First-principles data

crystal & space group & system & functional & remark & result \\
\hline
YAg5Sb & P4/mmm & - & HSE & doubtful: it relaxed to a cell whose proportions differ from the given one's by over 8% & computed band gap 0.00 eV \\
triclinic CaSrSb$_4$ & P$\bar{1}$, No. 2 & (001)-plane biaxial strain: +1%, cell clamped out of plane & PET-OMat-S (machine-learned potential) & - & lowest optical phonon at the zone centre (negative if imaginary) 34.31 cm⁻¹ \\
GaAl2N3 & P-3m1 & -1% uniaxial strain along [11-20] & r²SCAN & - & lattice constant a 2.897 Å; lattice constant c 7.113 Å; density 5.356 g/cm³; mean distance to the nearest neighbour 2.027 Å; shortest distance from Ga to its first shell of neighbours 2.077 Å; longest distance from Ga to its first shell of neighbours 2.098 Å \\
tetragonal PtIrW$_2$ & I4/mmm, No. 139 & - & MACE-MPA-0 (machine-learned potential) & - & volume 15.2 Å³/atom \\
tetragonal HfV$_3$CN$_3$ & I4mm, No. 107 & - & r2SCAN+D3(BJ) & - & density of states within about 0.2 eV of the Fermi level 0.750 states/eV per atom \\
In2Ga5P3Bi4 & R3m & - & DFT-LDA & - & density of states within about 0.4 eV of the Fermi level 0.102 states/eV per atom \\
PNO & Cc & - & GGA-PBEsol & - & computed smallest direct gap 5.506 eV \\
cubic ZnPd$_3$ & Pm$\bar{3}$m, No. 221 & - & HSE & - & volume 14.7 Å³/atom \\
hexagonal TlHf$_2$N & P6$_3$/mmc, No. 194 & - & r²SCAN & - & density 14.08 g/cm³; mean distance to the nearest neighbour 2.460 Å; lattice constant a 3.259 Å; lattice constant c 14.75 Å; mean distance from the Tl site to its 12 nearest neighbours 3.176 Å \\
monoclinic RuKO$_3$ & P2$_1$/m, No. 11 & - & DFT-LDA & doubtful: it includes the strain energy of another functional's geometry & formation energy -1.50 eV/atom \\
monoclinic In$_2$Na$_2$TeSe$_3$ & C2, No. 5 & - & LAK & doubtful: it includes the strain energy of another functional's geometry & formation energy -0.96 eV/atom \\
orthorhombic barium yttrium oxide (BaY$_2$O$_4$) & Cmcm, No. 63 & same cell size and shape as BaLa$_2$O$_4$ & r²SCAN & - & lowest optical phonon at the zone centre (negative if imaginary) -121.9 cm⁻¹ \\